Calculated properties

crystal  space group  system  theory  remark  result
AgAu5Ga  P4/mmm, no. 123  neutral vacant Ag site, 28-atom cell  DFT-HSE06  -  density of states within about 0.4 eV of the Fermi level 0.265 states/eV per atom
MgHgS2  Pna21  (010) surface, 4.1 Å film  AM05  -  electron affinity 3.41 eV
AuTa2  Fmmm, no. 69  (100) surface plane, 9.1 Å film  DFT-r2SCAN  -  surface energy 2.46 J/m2
Br6NaTa  C2/m, no. 12  -  PET-OMat-S+D3(BJ) (machine-learned potential)  -  volume 30.9 Å³/atom
FeRh14V  P4/mmm, no. 123  Pt substituting for Rh (site 4 of 5), 1 in 28  DFT-PBEsol  -  lattice constant a 5.338 Å; lattice constant c 7.519 Å; mean distance from the doped site to its 12 nearest neighbours 2.668 Å; change in volume per atom 0.398 %
Zr4Ta2Si5  C2/m  -  HSE03+SOC  -  density of states within about 0.4 eV of the Fermi level 0.373 states/eV per atom
N2Ti4Zn  Cmcm, no. 63  neutral vacant Ti site (4-fold site), 42-atom cell  DFT-PBEsol  -  density of states within about 0.4 eV of the Fermi level 0.530 states/eV per atom
δ-Al3Pd2  -  (10-10) surface plane, 14.6 Å film  DFT-r2SCAN  -  density of states within about 0.2 eV of the Fermi level 0.275 states/eV per atom
Ca2ZnSi  Fm-3m  -  DFT-PBEsol  -  volume 22.6 Å³/atom
ordered TaWSe3.5Te0.5  Pm, no. 6  Nb substituting for Ta (next to 5 Se and 1 Te), 1 in 4  PBEsol+DMFT  -  largest lasting moment of a d shell in the paramagnet 0.194 μB; largest instantaneous moment of a d shell 1.709 μB
CaIMgSb  -  Bi substituting for Ca in a sheet, 1 in 8  DFT-PBEsol  doubtful: the moment doesn't fit the electron count, so bands are partly filled on this k-mesh  net spin moment of the cell 0.556 μB; largest spin moment on one atom 0.170 μB
MoV3  Cmcm, no. 63  (001) surface plane, 8.6 Å film  DFT-HSE06  -  calculated band gap 0.00 eV
Cr3Fe2Mo  Amm2, no. 38  -  DFT-PBEsol  -  mean distance from Mo to its 8 nearest neighbours 2.510 Å
AlAu2Ca  Pnma, no. 62  (100) surface plane, 3.7 Å film  r2SCAN+SOC  -  work function 3.80 eV
Y3RhZn2  P4/mmm  neutral Y vacancy (14-fold site), 24-atom cell  MS1  -  density of states within about 0.4 eV of the Fermi level 0.663 states/eV per atom
Au2BaSe4Si  I222, no. 23  neutral Si-on-Au antisite, 32-atom cell, from the pure elements  DFT-PBEsol  -  formation energy 1.50 eV